Simulation summary

crystal & system & method & remark & result \\
\hline
a-InGaZnO4 (low density, 4.75 g/cc) & O atom (bonded to 2 In, 1 Ga and 1 Zn at 1.88 to 2.36 Å), defect-free, quenched sample 1 & LAK on r2SCAN geometries & such values missed their lab check; a learned potential made the glass & ¹⁷O quadrupole coupling C_Q (eQV_zz/h) 3.86 MHz \\
In-Ga-Zn oxide (amorphous, 2:1:1 metal atomic ratio) & O atom (bonded to 1 In and 2 Ga; 3.89 Å from the defect) at an O vacancy (charge +2; the missing O was bonded to 2 Ga and 1 Zn; nearest metals Zn at 2.0 Å, Ga at 2.2 Å, Ga at 2.3 Å, Ga at 2.5 Å and Ga at 3.3 Å) & r2SCAN meta-GGA & such values missed their lab check; a learned potential made the glass; the sign means little, as η is near 1 & ¹⁷O quadrupole coupling C_Q (eQV_zz/h) 4.89 MHz; electric-field-gradient (EFG) asymmetry η 0.92 \\